an O vacancy with added N near the interface of amorphous Al2O3 on amorphous InGaZn4O7 (0.4 Å into the amorphous Al2O3 from interface 2) was studied in DFT-HSE06 (remark: one site in one model; shallow levels aren't counted), where its lowest-formation-energy charge state with the Fermi level at the valence band edge of amorphous InGaZn4O7 equals 1 e and its defect charge state with the Fermi level at the conduction band edge of amorphous InGaZn4O7 equals -1 e.
Within TASK, a vacant Zn site holding 2 added H near the interface between amorphous HfO2 and the amorphous InGaZn4O7 beneath it (distance from interface 1 into the amorphous InGaZn4O7: 2.2 Å) (remark: one site in one model; shallow levels aren't counted; the passivant doesn't stay bonded at the defect; the defect moves or rebonds away from this site; includes a wider rearrangement of the stack) is found to have a lowest-formation-energy charge state with the Fermi level at the valence band edge of amorphous InGaZn4O7 of 3 e and a defect charge state with the Fermi level at the conduction band edge of amorphous InGaZn4O7 of 0.00 e.